First-principles data

According to HSE06+SOC, the junction between GaAs0.1875P0.8125 and Al0.3125Ga0.6875As grown on GaAs(001) has an E_c(Al0.3125Ga0.6875As) - E_c(GaAs0.1875P0.8125) of 0.129 eV, an E_v(GaAs0.1875P0.8125) - E_v(Al0.3125Ga0.6875As) of -0.044 eV, a calculated E_g(GaAs0.1875P0.8125) of 1.633 eV and a calculated E_g(Al0.3125Ga0.6875As) of 1.718 eV.